{"formula": "cooperite (PtS)", "xc": "r2SCAN", "mean Bader charge (Pt) [e]": 0.31, "mean Bader charge (S) [e]": -0.31}
{"formula": "PrCo2As2", "sg": "I4/mmm", "xc": "r2SCAN", "mean Bader charge (Pr) [e]": 1.56, "mean Bader charge (Co) [e]": -0.01, "mean Bader charge (As) [e]": -0.77}
{"formula": "BaUPO2", "sg": "Cmcm", "xc": "r2SCAN", "mean Bader charge (Ba) [e]": 1.56, "mean Bader charge (U) [e]": 2.33, "mean Bader charge (P) [e]": -1.53, "mean Bader charge (O) [e]": -1.18}
{"formula": "orthorhombic Ga2 Pt1 Ti1", "sg": "Cmcm, No. 63", "xc": "r2SCAN", "mean Bader charge (Ti) [e]": 1.42, "mean Bader charge (Pt) [e]": -1.67, "mean Bader charge (Ga) [e]": 0.13}